Mg3PbSeTe3 (P3m1, #156) by r2SCAN => mean electron effective mass 0.79 m_e
As4Ga4HgS (R3m, #160) by HISS => mean electron effective mass 0.08 m_e
ordered In0.5Ga0.5Se (Cc, #9) by PBEsol => mean electron effective mass 0.21 m_e
O6Ra2SbY (Fm-3m, #225) by r2SCAN => mean electron effective mass 0.37 m_e
AlGaSrTe4 (P4/nbm, #125) by PBEsol => mean electron effective mass 0.17 m_e
Ga3In3SSe5 (Cm, #8) by r2SCAN => mean electron effective mass 0.16 m_e
SrCaS2O8 (R-3) by r²SCAN-L => mean electron effective mass 0.50 m_e
AgCl6GeK (F-43m, #216) by r2SCAN => mean electron effective mass 0.53 m_e
Ca2H6Ru (Fm-3m, #225), on the lattice of Sr2RuH6 by LDA => mean electron effective mass 0.69 m_e
Al2As3B2P (Cm, #8) by PBEsol (remark: doubtful) => mean electron effective mass 0.26 m_e
Se4Sn3Zn (Amm2, #38) by vdW-DF2 (remark: doubtful: the gap is so narrow that the bands may be inverted) => mean electron effective mass 0.28 m_e
Ca2HgO6Zn3 (P3m1, #156) by HSE06 => mean electron effective mass 0.31 m_e
Cs2O8PbS2 (R-3m, #166) by r2SCAN => mean electron effective mass 1.20 m_e
Ga3I4InSe4 (P1, #1) by HSE06+D3(BJ) (remark: doubtful) => mean electron effective mass 0.37 m_e
BaMg3Te4 (P4/mmm, #123) by TASK => mean electron effective mass 0.27 m_e
CsKO4Os (I-4, #82) by r²SCAN+D3(BJ) => mean electron effective mass 3.55 m_e
BeBr2ClCs (Cmc21, #36) by EV93 => mean electron effective mass 0.42 m_e
Na2SiSrTe4 (I-42m, #121) by r2SCAN => mean electron effective mass 0.39 m_e
Cs2Li2ThO4 (C2/m) by HLE16 (remark: doubtful) => mean electron effective mass 6.74 m_e
AuI7PbSn (P1, #1) by PBEsol (remark: doubtful) => mean electron effective mass 0.44 m_e
CaNa4Sb2 (R-3m, #166) by r²SCAN+rVV10 => mean electron effective mass 0.13 m_e
Be2CdS4Zn (Pm, #6) by optPBE-vdW => mean electron effective mass 0.29 m_e
AlBiO6Sr2 (I4/m, #87) by PBEsol => mean electron effective mass 0.37 m_e
Be2CdSe2Te (Cmc21, #36) by r²SCAN+D4 => mean electron effective mass 0.36 m_e
Mg3STe3Zn (R3m, #160) by PBEsol => mean electron effective mass 0.15 m_e
Cd2GaNaO4 (I-42m, #121) by r2SCAN => mean electron effective mass 0.23 m_e
Ga2S3Sb2Se2Te (P1, #1) by rev-vdW-DF2 (remark: doubtful) => mean electron effective mass 0.33 m_e
BaCuLaS2Se (Cmcm, #63) by r²SCAN+D4 => mean electron effective mass 0.71 m_e
Al5NP4 (Imm2, #44) by PBEsol => mean electron effective mass 0.41 m_e
AlAu2InS2Se2 (C2, #5) by r2SCAN => mean electron effective mass 0.28 m_e
KNaRbSb (P63mc, #186) by rSCAN => mean electron effective mass 0.15 m_e
SnGe3Se2Te2 (R3m) by rVV10 => mean electron effective mass 0.26 m_e